Calculated properties

(110) MoAs surface (space group I4₁md), 8.2 Å film by DFT-PBEsol -> nearest-neighbor distance averaged over all atoms 2.467 Å, z_max − z_min of the slab's atomic positions 7.220 Å, shortest interatomic distance d_min 2.382 Å
(010) Li₂CoTiO₄ surface (space group C2/m), 5.9 Å film by DFT-HSE06 -> CBM depth below vacuum 2.61 eV
(0001) Sn surface (space group P6₃/mmc), 15.3 Å film, hydrogen-capped by rVV10 -> WF 4.70 eV
YCo₄Ni (space group Cmmm) by MACE-MPA-0 (machine-learned potential) -> bulk modulus K 148 GPa